DFT results

compound  symmetry  method  result
Y<sub>4</sub>PtTe<sub>2</sub>S  No. 10  r²SCAN+rVV10  4d orbital population per Y atom (occupied states) 2.1; barycentre of the filled part of the Y 4d band referenced to the Fermi energy -3.05 eV; 5d orbital population per Pt atom (occupied states) 8.9; barycentre of the filled part of the Pt 5d band referenced to the Fermi energy -3.80 eV; 5s orbital population per Te atom (occupied states) 1.6; barycentre of the filled part of the Te 5s band referenced to the Fermi energy -12.30 eV
Sc2ZrZnC  P4/mmm  DFT (r2SCAN)  3d orbital population per Sc atom (occupied states) 1.8; barycentre of the filled part of the Sc 3d band referenced to the Fermi energy -1.54 eV; 4d orbital population per Zr atom (occupied states) 3.1; barycentre of the filled part of the Zr 4d band referenced to the Fermi energy -1.60 eV; 3d orbital population per Zn atom (occupied states) 9.9; barycentre of the filled part of the Zn 3d band referenced to the Fermi energy -6.29 eV
Ti<sub>2</sub>MoIn  No. 123  DFT (r2SCAN)  5p orbital population per In atom (occupied states) 2.5; barycentre of the filled part of the In 5p band referenced to the Fermi energy -2.68 eV
V2Cr4Ga3C3  C2/c  DFT (r2SCAN)  3d orbital population per V atom (occupied states) 3.9; barycentre of the filled part of the V 3d band referenced to the Fermi energy -2.69 eV; 3d orbital population per Cr atom (occupied states) 5.1; barycentre of the filled part of the Cr 3d band referenced to the Fermi energy -2.60 eV; 4s orbital population per Ga atom (occupied states) 1.1; barycentre of the filled part of the Ga 4s band referenced to the Fermi energy -6.74 eV
Au<sub>4</sub>Ga<sub>4</sub>Sn<sub>3</sub>  No. 71  DFT (r2SCAN)  5d orbital population per Au atom (occupied states) 9.5; barycentre of the filled part of the Au 5d band referenced to the Fermi energy -5.19 eV; 4s orbital population per Ga atom (occupied states) 1.3; barycentre of the filled part of the Ga 4s band referenced to the Fermi energy -6.12 eV; 4p orbital population per Ga atom (occupied states) 2.1; barycentre of the filled part of the Ga 4p band referenced to the Fermi energy -4.10 eV
Rh<sub>3</sub>InSnSe<sub>2</sub>  No. 166  DFT (r2SCAN)  4d orbital population per Rh atom (occupied states) 8.3; barycentre of the filled part of the Rh 4d band referenced to the Fermi energy -2.80 eV; 5s orbital population per In atom (occupied states) 1.2; barycentre of the filled part of the In 5s band referenced to the Fermi energy -5.84 eV; 5p orbital population per In atom (occupied states) 1.8; 5s orbital population per Sn atom (occupied states) 1.5
TiVC  No. 122  DFT (r2SCAN)  3d orbital population per Ti atom (occupied states) 2.9; barycentre of the filled part of the Ti 3d band referenced to the Fermi energy -2.17 eV; 3d orbital population per V atom (occupied states) 3.8; barycentre of the filled part of the V 3d band referenced to the Fermi energy -2.11 eV; 2p orbital population per C atom (occupied states) 3.4; barycentre of the filled part of the C 2p band referenced to the Fermi energy -3.97 eV
C<sub>10</sub>H<sub>14</sub>O<sub>2</sub>  No. 4  r²SCAN+rVV10  2p orbital population per C atom (occupied states) 2.9; band center ε_2p − E<sub>VBM</sub> of occupied C states -4.73 eV; 1s orbital population per H atom (occupied states) 0.7; band center ε_1s − E<sub>VBM</sub> of occupied H states -5.47 eV; 2p orbital population per O atom (occupied states) 4.7; band center ε_2p − E<sub>VBM</sub> of occupied O states -4.67 eV